Task: estimate the DFT (r2SCAN) result for BaAl2Ge2 [I4/mmm].
Answer: electronic density of states at the Fermi level N(EF) 0.19 per eV per atom

Q: What does DFT (r2SCAN) give for Sc2Mg2Zn15 [R-3m]?
A: The principal component of the electric field gradient at the scandium site is 0.14 ×10²¹ V/m², the η of the EFG at Sc is 0.00, the size of the Sc NMR quadrupolar coupling CQ is 0.734 MHz, the highest NQR transition frequency for Sc is 0.157 MHz, the principal component of the electric field gradient at the magnesium site is 0.13 ×10²¹ V/m² and the η of the EFG at Mg is 0.00.

Q: What does r2SCAN+rVV10 give for C16H18N2O3S [P-1]?
A: The electron effective mass m* is 6.20 m_e.

Q: What does DFT (r2SCAN) give for Ni8GaB2 [C2/m]?
A: The ε2 at 0.5 eV excluding the intraband (Drude) term is 117, the ε2 at 0.75 eV excluding the intraband (Drude) term is 68, the ε2 at 1 eV excluding the intraband (Drude) term is 45, the ε2 at 1.25 eV excluding the intraband (Drude) term is 33, the ε2 at 1.5 eV excluding the intraband (Drude) term is 26 and the ε2 at 2 eV excluding the intraband (Drude) term is 17.

Q: What does r2SCAN+rVV10 give for La6InSe5 [C2/m]?
A: The nearest-neighbour La–Se distance is 3.04 Å and the nearest-neighbour La–In distance is 3.13 Å.

Task: estimate the DFT (r2SCAN) result for BaAg2GaSn [P4/nmm].
Answer: Ba-5d N(EF) per eV per Ba atom 0.70, Ag-4d N(EF) per eV per Ag atom 0.074, Ga-4s N(EF) per eV per Ga atom 0.043, Ga-4p N(EF) per eV per Ga atom 1.07, Sn-5s N(EF) per eV per Sn atom 0.076 and Sn-5p N(EF) per eV per Sn atom 0.43

Task: estimate the DFT (r2SCAN) result for filled skutterudite SrRu4Sb12.
Answer: heat of formation -0.36 eV/atom

Q: What does r2SCAN+rVV10 give for Rb3MnNp2Te6 [C2/m]?
A: The mean Bader basin volume V_Bader of Rb is 29.9 Å³, the mean Bader basin volume V_Bader of Mn is 15.1 Å³, the mean Bader basin volume V_Bader of Np is 23.5 Å³ and the mean Bader basin volume V_Bader of Te is 47.9 Å³.